Task: estimate the vdW-DF-cx result for the Mg-Zr-Rh compound MgZr3Rh4 [R-3m] (remark: doubtful: it includes the strain energy of another functional's geometry).
Answer: heat of formation -0.78 eV/atom

Task: estimate the LDA result for a neutral missing Al atom in Ta-W-Al compound Ta2WAl [P4/mmm] (32-atom cell, from the pure elements) (remark: doubtful: it includes the strain energy of another functional's geometry).
Answer: formation energy E_f 3.21 eV

Task: estimate the SCAN+rVV10 result for Ir3PtCu4 [C2/m].
Answer: DOS within ~0.4 eV of E_F 1.069 states/eV per atom

Task: estimate the HSE03 result for the (11-20) ordered Hf2CSi0.5Ge0.5 surface [P-6m2] (6.5 Å film).
Answer: calculated band gap 0.00 eV

Task: estimate the LDA result for the (10-11) surface of Sb3Te2 [R-3m] (10.9 Å film) (remark: doubtful: it includes the strain energy of another functional's geometry).
Answer: γ_surf 0.47 J m⁻²

Task: estimate the rev-vdW-DF2 result for La4MoS2SeTe8 [Cm].
Answer: net spin moment 0.07 μB per atom

Q: What does PBEsol give for a neutral missing Si atom (next to 5 Si, 3 Ti and 2 V) in titanium vanadium silicide TiV2Si6 [C222] (36-atom cell)?
A: The DOS within ~0.4 eV of E_F is 0.453 states/eV per atom.

Task: estimate the rev-vdW-DF2 result for the palladium copper selenide PdCu2Se4 [Imma].
Answer: DOS within ~0.4 eV of E_F 0.631 states/eV per atom

Task: estimate the HSE06 result for the (010) surface of La2AlSi [Pmc21] (18.2 Å film).
Answer: DOS within ~0.2 eV of E_F 0.815 states/eV per atom

Q: What does mBEEF give for the (100) facet of palladium germanide Pd4Ge [Cmmm] (8.0 Å film)?
A: The DOS within ~0.2 eV of E_F is 0.384 states/eV per atom.

Q: What does HSE06 give for a neutral O vacancy in Ca4PtBiO [I4mm] (35-atom cell, from the pure elements) (remark: doubtful: it includes the strain energy of another functional's geometry)?
A: The formation energy E_f is 5.86 eV.

Task: estimate the MACE-MPA-0 (machine-learned potential) result for Se-site Ge in 2H-NbSe2 [P63/mmc] (1 in 16) (remark: doubtful: it includes the strain energy of another functional's geometry).
Answer: ΔE_sub 2.93 eV